phosphorus-doped oxide (PSG) with 1 P per 8 Si (Si32P4O74 cell), reaction P-O + H2O → P-OH + H-O of one molecule with one P-O bond, at one 1.58 Å bond picked for a low transition state and for a low product, with the attacked P bonded to 4 O, and the leaving O to 1 P and 1 Si at an angle of 147° to the bond, before the molecule comes by r2SCAN+rVV10 (remark: the glass is a bond-switching model) => net atomic charge on the attacked P (Bader) 3.76 e, Bader effective charge of the departing O atom -1.60 e